Simulation summary

CH₃CH(CH₃)CH₃/Ru(10-11) / optB88-vdW//rev-vdW-DF2 (remark: the same calculation in rev-vdW-DF2 missed its lab check on binding energies) / free energy of adsorption with harmonic vibrational contributions at 200 °C and 10 Pa 0.43 eV / free energy of adsorption with harmonic vibrational contributions at 300 °C and 10 Pa 0.66 eV / free energy of adsorption with harmonic vibrational contributions at 400 °C and 10 Pa 0.87 eV
SiF₂ on the Si-terminated (111) surface of CoSi₂ / optB88-vdW//rev-vdW-DF2 (remark: the same calculation in rev-vdW-DF2 missed its lab check on binding energies) / free energy of adsorption with harmonic vibrational contributions at 200 °C and 10 Pa -0.64 eV / free energy of adsorption with harmonic vibrational contributions at 300 °C and 10 Pa -0.39 eV / free energy of adsorption with harmonic vibrational contributions at 400 °C and 10 Pa -0.14 eV
TaCl5 adsorbed on Al-terminated Al3Ta(110) / r2SCAN+rVV10//rev-vdW-DF2 (remark: the same calculation in rev-vdW-DF2 missed its lab check on binding energies) / free energy of adsorption with harmonic vibrational contributions at 200 °C and 10 Pa -1.20 eV / free energy of adsorption with harmonic vibrational contributions at 300 °C and 10 Pa -0.93 eV / free energy of adsorption with harmonic vibrational contributions at 400 °C and 10 Pa -0.66 eV
I* on Ir(111) / r2SCAN+rVV10//rev-vdW-DF2 (remark: the same calculation in rev-vdW-DF2 missed its lab check on binding energies) / free energy of adsorption with harmonic vibrational contributions at 200 °C and 10 Pa -2.33 eV / free energy of adsorption with harmonic vibrational contributions at 300 °C and 10 Pa -2.12 eV / free energy of adsorption with harmonic vibrational contributions at 400 °C and 10 Pa -1.92 eV
Zn(C₂H₅)F/Mo(110) / r2SCAN+rVV10//rev-vdW-DF2 (remark: the same calculation in rev-vdW-DF2 missed its lab check on binding energies; some starts fell apart, so it may be short-lived) / free energy of adsorption with harmonic vibrational contributions at 200 °C and 10 Pa -0.94 eV / free energy of adsorption with harmonic vibrational contributions at 300 °C and 10 Pa -0.67 eV / free energy of adsorption with harmonic vibrational contributions at 400 °C and 10 Pa -0.41 eV
CH2CO adsorbed on Rh(211) / optB88-vdW//rev-vdW-DF2 (remark: the same calculation in rev-vdW-DF2 missed its lab check on binding energies) / free energy of adsorption with harmonic vibrational contributions at 200 °C and 10 Pa -0.61 eV / free energy of adsorption with harmonic vibrational contributions at 300 °C and 10 Pa -0.33 eV / free energy of adsorption with harmonic vibrational contributions at 400 °C and 10 Pa -0.05 eV
C₂H₂ on the γ-TiAl(110) surface terminated by Al / rev-vdW-DF2 (remark: this method missed its lab check on binding energies) / free energy of adsorption with harmonic vibrational contributions at 200 °C and 10 Pa -1.43 eV / free energy of adsorption with harmonic vibrational contributions at 300 °C and 10 Pa -1.17 eV / free energy of adsorption with harmonic vibrational contributions at 400 °C and 10 Pa -0.92 eV
SiH₃CH₃–ScSi(010) adsorption system (scandium/silicon surface termination, Miller indices in the c < a < b setting) / RPBE//rev-vdW-DF2 (remark: the same calculation in rev-vdW-DF2 missed its lab check on binding energies) / free energy of adsorption with harmonic vibrational contributions at 200 °C and 10 Pa 0.65 eV / free energy of adsorption with harmonic vibrational contributions at 300 °C and 10 Pa 0.89 eV / free energy of adsorption with harmonic vibrational contributions at 400 °C and 10 Pa 1.12 eV
NH3 adsorbed on Si/Ti-terminated C54-TiSi2(131) (axes a < b < c) / optB88-vdW//rev-vdW-DF2 (remark: the same calculation in rev-vdW-DF2 missed its lab check on binding energies) / free energy of adsorption with harmonic vibrational contributions at 200 °C and 10 Pa -0.38 eV / free energy of adsorption with harmonic vibrational contributions at 300 °C and 10 Pa -0.17 eV / free energy of adsorption with harmonic vibrational contributions at 400 °C and 10 Pa 0.04 eV
CH3CHO adsorbed on Al/Rh-terminated RhAl(110) / optB88-vdW//rev-vdW-DF2 (remark: the same calculation in rev-vdW-DF2 missed its lab check on binding energies) / free energy of adsorption with harmonic vibrational contributions at 200 °C and 10 Pa 0.30 eV / free energy of adsorption with harmonic vibrational contributions at 300 °C and 10 Pa 0.58 eV / free energy of adsorption with harmonic vibrational contributions at 400 °C and 10 Pa 0.85 eV
CH3NCH2 adsorbed on Si-terminated ZrSi2(021) (axes c < a < b) / rev-vdW-DF2 (remark: this method missed its lab check on binding energies) / free energy of adsorption with harmonic vibrational contributions at 200 °C and 10 Pa -0.39 eV / free energy of adsorption with harmonic vibrational contributions at 300 °C and 10 Pa -0.10 eV / free energy of adsorption with harmonic vibrational contributions at 400 °C and 10 Pa 0.18 eV
Al(N(CH3)2)Br2 adsorbed on Al/Sc-terminated Al3Sc(111) / rev-vdW-DF2 (remark: this method missed its lab check on binding energies) / free energy of adsorption with harmonic vibrational contributions at 200 °C and 10 Pa -0.62 eV / free energy of adsorption with harmonic vibrational contributions at 300 °C and 10 Pa -0.33 eV / free energy of adsorption with harmonic vibrational contributions at 400 °C and 10 Pa -0.05 eV
AlH₃(N(CH₃)₃) on the Al-terminated RuAl(100) surface / optB88-vdW//rev-vdW-DF2 (remark: the same calculation in rev-vdW-DF2 missed its lab check on binding energies) / free energy of adsorption with harmonic vibrational contributions at 200 °C and 10 Pa -0.65 eV / free energy of adsorption with harmonic vibrational contributions at 300 °C and 10 Pa -0.37 eV / free energy of adsorption with harmonic vibrational contributions at 400 °C and 10 Pa -0.08 eV
SiI₄ adsorbate on the Si termination of hexagonal MoSi₂(10-11) / optB88-vdW//rev-vdW-DF2 (remark: the same calculation in rev-vdW-DF2 missed its lab check on binding energies) / free energy of adsorption with harmonic vibrational contributions at 200 °C and 10 Pa 0.46 eV / free energy of adsorption with harmonic vibrational contributions at 300 °C and 10 Pa 0.72 eV / free energy of adsorption with harmonic vibrational contributions at 400 °C and 10 Pa 0.99 eV
NO/CoSi(100) with mixed Co/Si termination / rev-vdW-DF2 (remark: this method missed its lab check on binding energies) / free energy of adsorption with harmonic vibrational contributions at 200 °C and 10 Pa -1.34 eV / free energy of adsorption with harmonic vibrational contributions at 300 °C and 10 Pa -1.11 eV / free energy of adsorption with harmonic vibrational contributions at 400 °C and 10 Pa -0.88 eV
SiH₃OC(CH₃)(CHC(CH₃)(O)) adsorbed on the Pt (111) facet / rev-vdW-DF2 (remark: this method missed its lab check on binding energies; a lower, chelated state may have been missed) / free energy of adsorption with harmonic vibrational contributions at 200 °C and 10 Pa 0.13 eV / free energy of adsorption with harmonic vibrational contributions at 300 °C and 10 Pa 0.41 eV / free energy of adsorption with harmonic vibrational contributions at 400 °C and 10 Pa 0.69 eV